{"formula": "wurtzite Al0.67Sc0.33N(0001) film sandwiched between two Pt(110) electrodes under short-circuit boundary conditions", "case": "film thickness: 8 cation planes, alloy order: zigzag minority-cation chains, electrodes: fcc Pt strained to the film, interfaces: abrupt, single domain, plane order: tail to head of P", "xc": "r2SCAN+rVV10", "remark": "not checked against measurements; the electrode is strained by up to 6.5%", "polar cation–anion offset (out of plane, cation plane no. 1) [Å]": 0.42, "polar cation–anion offset (out of plane, cation plane no. 2) [Å]": 0.50, "polar cation–anion offset (out of plane, cation plane no. 3) [Å]": 0.50, "polar cation–anion offset (out of plane, cation plane no. 4) [Å]": 0.50, "polar cation–anion offset (out of plane, cation plane no. 5) [Å]": 0.50, "polar cation–anion offset (out of plane, cation plane no. 6) [Å]": 0.49}
{"formula": "gas-phase dissociation AlMe(NEtMe)⁺ → Al(NEtMe) + CH3⁺", "xc": "ωB97M-V//ωB97X-D3(BJ)", "remark": "not checked against measurements", "reaction energy for dissociation at 0 K [eV]": 5.55}
{"formula": "reaction Co(tmeda)* → Co(CH3N(CH2)CH2CH2N(CH3)CH3)* + H* on Al/Co-terminated CoAl(110)", "case": "tmeda: tetramethylethylenediamine", "xc": "optB88-vdW//rev-vdW-DF2", "remark": "this method puts whole depositions too far uphill", "ΔEr (each adsorbed species calculated separately) [eV]": 0.17}
{"formula": "low-density amorphous InGaZnO4 (4.75 g/cm³)", "case": "In atom (neighbours O at 2.08, 2.13 and 2.15 Å; H at 2.19 Å; nearest metal Zn at 3.00 Å; 1.81 Å from the defect) with the most spin in its sphere at an O vacancy holding one H (charge 0; as H on metal; the missing O was bonded to 1 In, 1 Ga and 1 Zn; nearest metals In at 1.8 Å, Zn at 2.0 Å, Ga at 2.3 Å, In at 3.7 Å and Zn at 4.1 Å)", "xc": "r²SCAN", "remark": "not checked against measurements; a learned potential made the glass; this method's Ga and In couplings were 30 to 70% too small in two measured radicals; the isotropic part lacks core polarization; this form is never the stable one in HSE06", "A_iso(¹¹⁵In) [MHz]": 4393, "¹¹⁵In hyperfine interaction along the principal axis of weakest coupling [MHz]": 4320, "principal ¹¹⁵In hyperfine coupling constant of intermediate magnitude [MHz]": 4331, "¹¹⁵In hyperfine coupling tensor principal component (largest in magnitude) [MHz]": 4527}
{"formula": "hydrolytic cleavage of the silicon–oxygen bond of the SiO2 model compound Si(OH)3-OSi(OH)F2 facilitated by aqueous H3PO4", "case": "associative attack at 1 molar etchant, with 3 more water molecules included explicitly", "xc": "r2SCAN-D4/SMD//B3LYP-D4", "remark": "this method missed its lab check; the change with temperature is unreliable", "lg(k/s⁻¹) per bond from Eyring theory at 80 °C and c(etchant) = 1 mol/L": 1.8, "lg(k/s⁻¹) per bond from Eyring theory at 160 °C and c(etchant) = 1 mol/L": 1.8}
{"formula": "H-terminated Si0.5Ge0.5(100)-(2×1) surface with one H per dimer atom", "case": "etch step (*Ge)2(*SiH)GeH + F2(g) → (*Ge)2GeHF + *SiHF (F2 breaking the Ge-Si dimer bond), in-plane supercell area: 1.22 nm2", "xc": "RPBE//r2SCAN+rVV10", "remark": "not checked against measurements; one random arrangement of the alloy", "reaction energy relative to the separated reactants [eV]": -6.24, "reaction energy relative to the separated reactants, at the most favorable site found [eV]": -6.37}
{"formula": "amorphous In-Ga-Zn oxide (In:Ga:Zn = 2:1:1)", "case": "O atom (bonded to 2 In and 1 Ga; 2.77 Å from the defect) at interstitial H (charge -1; as H on metal; nearest metals In at 1.9 Å, In at 2.0 Å, Ga at 3.2 Å, Ga at 3.3 Å and In at 3.3 Å)", "xc": "r²SCAN", "remark": "not checked against measurements; a learned potential made the glass; usually not the lowest form at this charge; without the cell's charged background, about 0.2 eV higher per unit of positive charge; with the core hole its sign may differ", "initial-state O 1s core-level binding energy shift relative to the O average in the defect-free film [eV]": -0.19, "initial-state O 1s core-level binding energy shift relative to the same atom in the defect-free structure [eV]": -0.20}
{"formula": "hydroxylated monoclinic HfO2 (-111) facet with 2.3 terminal OH and 2.3 μ-OH groups per nm²", "case": "C atom (in C6H16HfN2; bonded to 2 H, N and C; C-N 1.49 Å, C-C 1.53 Å) of the adsorbed product of the step O-H* + O-Hf(NEtMe)3* → (O)2Hf(NEtMe)2* + HNEtMe (earlier: Hf(NEtMe)4 binds at O-H and loses NEtMe as HNEtMe), coverage 0.76 × 10¹⁴ cm⁻²", "xc": "r2SCAN ΔSCF on r2SCAN+rVV10 geometries", "remark": "not checked against measurements; the product may have lower forms", "ΔBE(C 1s) vs. gas-phase TEMAHf (reference C bonded to 2 H, N and C) [eV]": -0.92, "initial-state part of the C 1s shift (relative to C bonded to 2 H, N and C in gaseous Hf(NEtMe)4) [eV]": 0.24, "final-state (screening) part of the C 1s shift (relative to C bonded to 2 H, N and C in gaseous Hf(NEtMe)4) [eV]": -1.16}